When Sc2O(TeO3)2 in C2/c is calculated with r2SCAN, the density is 4.53 g/cm³.